First-principles data

crystal	symmetry	case	theory	result
monoclinic La₄PdPtSi₆	C2	-	OFR2	D(E) averaged from about 0.4 eV below to about 0.4 eV above EF 0.473 states/eV per atom; energy of mixing ΔE_mix (reference states: La₂PdSi₃ and La₂PtSi₃, both in space group Imm2) -0.479 meV/atom
trigonal TaWMo₂S₈	P3m1	(0001) in-plane biaxial strain of +1.5%, no out-of-plane cell relaxation	rVV10	D(E) averaged from about 0.4 eV below to about 0.4 eV above EF 0.194 states/eV per atom; strain-induced change in total energy 6.633 meV/atom; average in-plane normal stress (+ tensile, − compressive) 3.691 GPa
tetragonal RuCoNi₂Si₈	P4/mmm	-	BLYP	D(E) averaged from about 0.4 eV below to about 0.4 eV above EF 0.361 states/eV per atom
tetragonal Sc₂ZrIn	P4/mmm	-	HSE12s	D(E) averaged from about 0.4 eV below to about 0.4 eV above EF 0.730 states/eV per atom
orthorhombic Mg₂InRu₃Ir₃Sn₃	Imm2	-	PBEsol	D(E) averaged from about 0.4 eV below to about 0.4 eV above EF 0.253 states/eV per atom; polycrystalline shear modulus in the Voigt-Reuss-Hill approximation 97.98 GPa; Young's modulus E in the Hill approximation 251.2 GPa; frequency of the highest optical mode at Γ in the computed cell 300.6 cm-1; energy of mixing ΔE_mix (reference states: MgRuIrSn and InRuIrSn, both in space group F4̄3m) -27.31 meV/atom; Poisson's ratio (Voigt–Reuss–Hill average) 0.282
CrNb2CN2	Immm	-1.5% biaxial strain in the (010) plane	r2SCAN	D(E) averaged from about 0.4 eV below to about 0.4 eV above EF 0.396 states/eV per atom; frequency of the highest optical mode at Γ in the computed cell 762.4 cm-1; maximum local spin moment 2.414 μB; average in-plane normal stress (+ tensile, − compressive) -10.23 GPa
trigonal Ta₂TiSi₃C₆	P3m1	-	optB86b-vdW	D(E) averaged from about 0.4 eV below to about 0.4 eV above EF 0.314 states/eV per atom
RuPt2	Cmcm	-	r²SCAN-L	D(E) averaged from about 0.4 eV below to about 0.4 eV above EF 1.559 states/eV per atom
Mg6IrRh2Cu3	C2/m	-	LDA	D(E) averaged from about 0.4 eV below to about 0.4 eV above EF 0.338 states/eV per atom
tetragonal Hf₂SnSb₃	P4̄m2	-	BEEF-vdW	D(E) averaged from about 0.4 eV below to about 0.4 eV above EF 0.379 states/eV per atom
monoclinic Ca₂Pt₂Ga	C2/m	-	HISS	D(E) averaged from about 0.4 eV below to about 0.4 eV above EF 0.327 states/eV per atom
cubic MgAuGa	F4̄3m	-	BEEF-vdW	D(E) averaged from about 0.4 eV below to about 0.4 eV above EF 0.402 states/eV per atom